Calculated properties

formula; system; functional; remark; result
[Au(OH)4]⁻ in aqueous solution; four-coordinate square planar, total spin 0; ωB97M-V/SMD//B3LYP-D4 with no outer waters; -; WBI(Au–OH) 0.44
brookite TiO2 with 1 substitutional Mg_Ti and 1 V_O in 16 formula units; energetically preferred among sampled configurations, mechanically free; GGA-PBEsol; "the same calculation in r2SCAN+rVV10 missed its lab check; these methods wrongly put other TiO2 phases below rutile; the brookite cell's phonons weren't tested"; ΔE vs. rutile -31.4 meV per formula unit
amorphous In-Ga-Zn-O (In:Ga:Zn = 2:1:1); "Zn atom (bonded to 4 O; 2.25 Å from the defect) at interstitial H (charge +1; as a hydroxyl; nearest metals Zn at 2.3 Å, Zn at 2.3 Å, In at 2.6 Å, Ga at 2.8 Å and In at 3.0 Å)"; HSE06 on r²SCAN geometries; "such values missed their lab check; a learned potential made the glass"; ⁶⁷Zn quadrupolar coupling constant C_Q -8.9 MHz
gallium nitride (GaN); pair made of Ga-site Ca and a missing N atom, net spin moment: 1 μB for charge +1, 0 μB for charge 0; DD-r²SCAN; such values missed their lab check; "classical (Franck-Condon) emission energy for radiative electron capture at charge +1 1.50 eV; optical ionization energy (vertical) for electron detrapping from charge 0 3.37 eV; vertical PL energy, valence band hole captured by the defect at q = 0 0.32 eV; vertical photoionization energy for hole emission from charge state +1 2.19 eV"
amorphous Ga-Zn oxide (Ga:Zn = 1:1); "Zn atom (bonded to 4 O; 2.96 Å from the defect) at an O vacancy holding one H (charge +1; as H on metal; the missing O was bonded to 2 Ga and 2 Zn; nearest metals Zn at 1.8 Å, Zn at 2.0 Å, Ga at 2.5 Å, Zn at 3.0 Å and Ga at 3.0 Å)"; r²SCAN; "such values missed their lab check; a learned potential made the glass"; "⁶⁷Zn quadrupolar coupling constant C_Q -22.4 MHz; EFG tensor asymmetry 0.40"
the reaction MoOCl4* → MoOCl3* + Cl* on Mo(321) precovered with 10.8 O per nm²; 1.11 nm² cell; harmonic transition-state theory on rev-vdW-DF2; "this method missed its lab check on clean surfaces' barriers; the barrier may be too high, as the path starts above the reactants' lowest state; the layer rearranges into a higher form than its reference, and a lower one may exist; may be too fast, as any rise to the separated fragments isn't counted"; log10 of the probability of reaction per impinging gas molecule at 300 °C, provided the layer does not block it 0.0
N on O's site in amorphous In-Zn oxide (In:Zn = 5:1); at an O site originally bonded to In at 2.04 Å, In at 2.11 Å, In at 2.15 Å, Fermi level at the conduction band minimum, against ½N2 and ½O2; r²SCAN; "a learned potential made the glass; not checked against measurements, and a related check on crystals missed; one site in one model"; ΔE_f (charge -1) 4.57 eV
bare W(110); "reaction HfCl4 → HfCl3* + Cl* at a full inhibitor layer of ethanethiol (bound by EtSH → C2H5S* + ½ H2; 6.1 per nm²), 1.48 nm² cell"; optB88-vdW//r²SCAN+rVV10; "not checked against measurements; an unconfirmed saddle; other bonds change too; the inhibitors move aside, over an unknown barrier"; "E_TS relative to the separated reactants -0.67 eV; inhibitor-induced shift in transition-state energy (inhibited minus uninhibited surface, each at its best site) 1.78 eV"